crystal  space group  system  functional  remark  result  experiment
Ca<sub>6</sub>TeS<sub>5</sub>  C2/m, No. 12  -  DFT-HSE06  -  calculated least direct gap 3.47 eV; calculated band gap with spin-orbit coupling 2.87 eV; density 2.97 g/cm³; energy above competing phases 40 meV/atom  -
zinc selenide  -  temperature: 300, mass of: Zn, mass: 24.3  Boltzmann equation in r2SCAN+rVV10, with Zn's mass set to 24.3  -  mean lattice thermal conductivity at 300 K by the Boltzmann equation in r2SCAN, with one element's mass changed 34.21 W/(m K); lattice thermal conductivity in its best direction at 300 K by the Boltzmann equation in r2SCAN, with one element's mass changed 34.21 W/(m K); lattice thermal conductivity in its worst direction at 300 K by the Boltzmann equation in r2SCAN, with one element's mass changed 34.21 W/(m K); ratio of the best direction's lattice thermal conductivity to the worst's at 300 K by the Boltzmann equation in r2SCAN, with one element's mass changed 1.00; mean lattice thermal conductivity with one isotope of each element at 300 K by the Boltzmann equation in r2SCAN, with one element's mass changed 37.39 W/(m K); mean width of the phonons, as a share of their frequency, at 300 K by the Boltzmann equation in r2SCAN, with one element's mass changed 0.73 %  -
Lu<sub>3</sub>Sb<sub>2</sub>S  P-3m1, No. 164  -  Eliashberg theory (on r2SCAN's linear response, with PBEsol's spin-orbit correction)  -  Sommerfeld coefficient γ in r2SCAN, with any correction for spin-orbit coupling 4.88 mJ/(mol K²); superconducting temperature by anisotropic Eliashberg theory in r2SCAN, with any correction for spin-orbit coupling 0.0 K; electron-phonon coupling λ 0.36; superconducting temperature by isotropic Eliashberg theory 0.0 K; product of λ and the phonons' mean square energy in r2SCAN, with any correction for spin-orbit coupling 82 meV²; logarithmic mean energy of the phonons that couple in r2SCAN, with any correction for spin-orbit coupling 11.6 meV  -
Nb2Fe3Al  P63/mmc  (0001) surface  DFT-r2SCAN  -  surface energy 2.54 J/m2  -
Ag<sub>2</sub>MgGeTe<sub>4</sub>  I-42m, No. 121  -  DFT-HSE06  -  lattice thermal conductivity along a at 300 K by the Boltzmann equation in HSE06 1.48 W/(m K); lattice thermal conductivity along b at 300 K by the Boltzmann equation in HSE06 1.48 W/(m K); lattice thermal conductivity along c at 300 K by the Boltzmann equation in HSE06 1.12 W/(m K); free path beyond which half of the heat is carried at 300 K by the Boltzmann equation in HSE06 42.0 nm; mean lattice thermal conductivity with one isotope of each element at 300 K by the Boltzmann equation in HSE06 1.38 W/(m K); share of the heat-carrying phonons' scattering that is by four-phonon collisions at 300 K by the Boltzmann equation in HSE06 23.0 %  -
YTa2Ga4  I4/mmm  -  DFT-r2SCAN  -  magnetic moment 0.00 μB/atom  -
MgBeSn<sub>2</sub>P<sub>4</sub>  I-4, No. 82  -  r2SCAN+rVV10  -  volume 22.1 Å³/atom  -
Dy<sub>6</sub>Pt<sub>2</sub>O  P2<sub>1</sub>/c, No. 14  -  DFT-r2SCAN  -  bulk modulus 73 GPa  -
PtIn<sub>6</sub>Ge<sub>2</sub>O<sub>9</sub>  Fm-3m, No. 225  -  DFT-r2SCAN  -  density 7.55 g/cm³; energy above competing phases -17 meV/atom; cohesive energy 4.56 eV/atom  -
Ta<sub>5</sub>Ge<sub>3</sub>  I4/mcm, No. 140  -  DFT-r2SCAN  -  bulk modulus 210 GPa  -
TiIr<sub>3</sub>Al<sub>2</sub>  C2/m, No. 12  -  DFT-r2SCAN  -  volume 14.0 Å³/atom  -
CaRu<sub>2</sub>Ge<sub>2</sub>  I4/mmm, No. 139  -  r2SCAN, intrinsic part, bands filled at 300 K  -  spin Hall conductivity in r2SCAN with the spin along its own flow 71 ħ/e S/cm; spin Hall conductivity in r2SCAN 110 ħ/e S/cm  -
Ta<sub>2</sub>Mn  I4/mmm, No. 139  -  OFR2  -  magnetic moment 0.00 μB/atom  -
Zr<sub>4</sub>Ga<sub>2</sub>S  Pbam, No. 55  -  r2SCAN, from the optical spectrum  -  plasma energy of the free electrons 3.04 eV  -
CdInSbTe  Cc, No. 9  -  r2SCAN+rVV10  -  volume 34.8 Å³/atom  -
LiFeMoO<sub>4</sub>Cl  P2<sub>1</sub>/m, No. 11  temperature: 300, mass of: Li, mass: 24.3  Boltzmann equation in r2SCAN+U, with Li's mass set to 24.3  -  mean width of the phonons, as a share of their frequency, at 300 K by the Boltzmann equation in r2SCAN+U, with one element's mass changed 9.50 %  -
KGaTe<sub>2</sub>  I-42d, No. 122  -  HSE06+D3  -  magnetic moment 0.00 μB/atom  -
gold(III) oxide  Fdd2, No. 43  -  DFT-r2SCAN  -  shear modulus 45 GPa; Young's modulus 119 GPa  -
Ni3Zn  I4/mmm  -  DFT-r2SCAN  -  magnetic moment 0.39 μB/atom  -
epsilon-FeSi  P213  -  PBEsol, at 300 K with vibrations  -  volume at 300 K with vibrations by PBEsol 10.77 Å³ per atom  -
Ag<sub>2</sub>CdO<sub>4</sub> (001) surface  I4<sub>1</sub>/amd, No. 141  -  DFT-r2SCAN  may be polar  surface energy 0.73 J/m2  -
lithium chromate(V)  Pmn2<sub>1</sub>, No. 31  start: r²SCAN+U  spin-polarised G₀W₀@r2SCAN+U (with r2SCAN+U's spin-orbit coupling added)  -  margin from the conduction edge up to the lowest empty d level by G0W0 from r2SCAN+U with spin-orbit coupling 0.00 eV  -
stannite Cu2CdSiTe4  I-42m  -  DFT-r2SCAN  -  density 5.78 g/cm³; energy above competing phases 10 meV/atom; cohesive energy 3.06 eV/atom  density 5.86 g/cm³ (stannite, 300 K, X-ray)
Sc<sub>2</sub>SnTe<sub>4</sub>  Pnma, No. 62  -  r2SCAN+rVV10  -  shear modulus 23 GPa; Young's modulus 58 GPa  -
Sc6Ru5Ag  Immm  -  phonons alone in r2SCAN, at 300 K  -  mean free path of electrons at 300 K in r2SCAN 14.2 nm  -
KGdTe<sub>2</sub>  R-3m, No. 166  -  DFT-r2SCAN  -  bulk modulus 29 GPa  -
FeIrO<sub>4</sub>  Cmmm, No. 65  -  r2SCAN+U  -  largest atomic moment 3.91 μB; magnetisation 0.00 T; size of the spin polarisation at Fermi level 0.00 %; lead of parallel spins over the best other order -5 meV per magnetic atom  -
Ruddlesden-Popper Ba2ZrO4  I4/mmm  -  DFT-HSE06  -  calculated least direct gap 4.79 eV; calculated band gap with spin-orbit coupling 4.61 eV  -
NaCa<sub>3</sub>RuO<sub>6</sub> (11-20) surface  R-3c, No. 167  -  DFT-r2SCAN  -  ionization potential 3.88 eV  -
La(CN<sub>2</sub>)Br  P2<sub>1</sub>/m, No. 11  -  DFT-HSE06  -  calculated least direct gap 4.70 eV  -
K<sub>2</sub>CdSnO<sub>4</sub>  C2, No. 5  -  TASK  -  calculated excess of the least direct gap over the band gap in TASK 0.00 eV  -
NiPdSi<sub>2</sub>  P2<sub>1</sub>/m, No. 11  -  DFT-PBEsol  -  logarithmic mean energy of the phonons that couple 20.0 meV; product of λ and the phonons' mean square energy 192 meV²  -